Simulation summary

Within DFT-r2SCAN, the (2 0 -1) surface plane of Fe3ZrSi2 (C2/m, #12) is found to have a work function φ of 3.62 eV. The (2 1 1) surface plane of IrFeSr2O6 (P-1, #2) was studied in DFT-r2SCAN, where its work function φ equals 5.02 eV. The (0001) surface of Li2Mg2Cu (R-3m) was studied in DFT (LDA), where its work function φ equals 2.72 eV. The (101) surface of Zr2Si (I4/mcm) was studied in r2SCAN+rVV10, where its work function φ equals 3.34 eV. The (1 1 1) surface plane of Ga3AuSc4 (P4/mmm, #123) was studied in r2SCAN+rVV10, where its work function φ equals 3.89 eV. The (103) surface of LaPt2Al2 (I4/mmm) was studied in DFT-r2SCAN, where its work function φ equals 3.74 eV. The (0 1 1) surface plane of Pt3Ge2 (Pnma, #62) was studied in DFT-r2SCAN, where its work function φ equals 4.91 eV. The (11-1) surface of Zr8N5 (C2/m) was studied in DFT-r2SCAN, where its work function φ equals 3.23 eV. The (0 0 1) surface plane of Hf5Te (C2/m, #12) was studied in DFT-r2SCAN, where its work function φ equals 3.61 eV. The (1 1 2) surface plane of Ta5Ge3 (I4/mcm, #140) was studied in DFT-r2SCAN, where its work function φ equals 3.92 eV. The (1 1 1) surface plane of CuZr2Ge4 (Cmcm, #63) was studied in DFT-r2SCAN, where its work function φ equals 4.23 eV. Within DFT-r2SCAN, the (10-17) surface plane of Hf8C4N (R-3m, #166) is found to have a work function φ of 3.24 eV. Within DFT-r2SCAN, the (01-13) surface plane of Zr2N (P-3m1, #164) is found to have a work function φ of 3.39 eV. Within DFT-r2SCAN, the (0001) surface of Th2Ni7 (R-3m) is found to have a work function φ of 3.26 eV. The (2 0 1) surface plane of TlAs (C2/m, #12) was studied in RPBE, where its work function φ equals 3.43 eV. The (110) surface of La2MoN3 (Immm) was studied in DFT-r2SCAN, where its work function φ equals 2.91 eV. Within r2SCAN+rVV10, the (10-13) surface plane of HfNi2Sb (P63/mmc, #194) (spin-paired calculation) is found to have a work function φ of 4.41 eV. Within DFT-r2SCAN, the (001) surface of Hf2Zr2O (C2/m) is found to have a work function φ of 3.79 eV. Within DFT-r2SCAN, the (010) surface of Y2Ir2Ge (C2/c) is found to have a work function φ of 3.55 eV. Within DFT-r2SCAN, the (20-21) surface plane of Pt5Ba (P6/mmm, #191) is found to have a work function φ of 4.01 eV. The (1 1 0) surface plane of Ni4B3 (C2/c, #15) (spin-paired calculation) was studied in DFT-r2SCAN, where its work function φ equals 4.99 eV. The (3 1 0) surface plane of magnesium metal (Mg) (P4132, #213) was studied in r2SCAN+rVV10, where its work function φ equals 3.76 eV. Experiment gives Mg (P63/mmc) a work function of 3.68 eV (polycrystal, photoelectric). Within DFT-r2SCAN, the (10-12) surface plane of Al4Ti8CN3 (P-3m1, #164) is found to have a work function φ of 3.67 eV. The (1 0 1) surface plane of Zr2Y3N4 (C2/m, #12) was studied in DFT-r2SCAN, where its work function φ equals 2.26 eV. Within r2SCAN+rVV10, the (11-24) surface plane of Cu4ScLa (P6/mmm, #191) is found to have a work function φ of 3.41 eV. The (10-10) surface plane of Fe3MnTi2 (P63/mmc, #194) was studied in DFT-r2SCAN, where its work function φ equals 4.03 eV. The (1 1 -1) surface plane of NiFe8 (C2/m, #12) was studied in DFT-r2SCAN, where its work function φ equals 4.01 eV. The (101) surface of Sc2CoIr5B2 (P4/mbm) (no spin) was studied in DFT-r2SCAN, where its work function φ equals 3.92 eV. The (1 1 4) surface plane of RuV2 (I4/mmm, #139) was studied in DFT-r2SCAN, where its work function φ equals 4.00 eV. The (10-13) surface plane of BeHfB (P63/mmc, #194) was studied in DFT-r2SCAN, where its work function φ equals 3.84 eV. Within DFT-r2SCAN, the (0 0 1) surface plane of NiTb3Si2 (Pnma, #62) is found to have a work function φ of 3.48 eV. Within DFT-r2SCAN, the (0 0 1) surface plane of Ta2Zr2C3 (C2/m, #12) is found to have a work function φ of 3.90 eV.